[r²SCAN+rVV10] Pb2Zn2SSe3 (space group Pm) (remark: doubtful: it includes the strain energy of another functional's geometry): formation energy = -0.60 eV/atom
[PET-OMAD-S (machine-learned potential)] ordered AlAs0.25Sb0.75 (space group #38): shear modulus (Hill average) = 30.09 GPa, Young's modulus (Hill average) = 75.95 GPa